Formula  Case  Method  Remark  Specific resistance added to the clean boundary's [fΩ m²]  Specific resistance [fΩ m²]  Mean electron reflection probability [%]  Landauer conductance per area [×10¹⁵ S/m²]
tantalum at a Σ7 (321)[-111] symmetrical tilt grain boundary in face-centered cubic iridium  substitutional at Ir site, 1.21 solute atoms/nm²  PBEsol + spin-orbit coupling + Landauer transport  the same calculation in r2SCAN missed its lab check on pure metals' clean boundaries; may not be converged  0.037  0.780  59.9  0.7676
bcc W Σ5 (310)[001] symmetrical tilt grain boundary containing C  interstitial solute, 6.3×10¹⁴ atoms/cm²  r²SCAN + Landauer transport  this method missed its lab check on pure metals' clean boundaries; the solute changed the boundary's structure; may not be converged  1.17  2.30  66.7  0.2898
Zn at the bcc Mo Σ19(116)[1-10] STGB  substitutional at Mo site, 3.27 solute atoms/nm²  r²SCAN + Landauer transport  this method missed its lab check on pure metals' clean boundaries; the solute changed the boundary's structure; may not be converged; the boundary changed form in its last relaxation  -0.065  0.786  49.3  0.6277
Cu segregated to the Σ11 (113)[1-10] symmetric tilt GB in face-centred cubic Al  substitutional at Al site, 1.08 solute atoms/nm²  PBEsol + Landauer transport  the same calculation in r2SCAN missed its lab check on pure metals' clean boundaries; may not be converged  0.019  0.309  31.9  1.032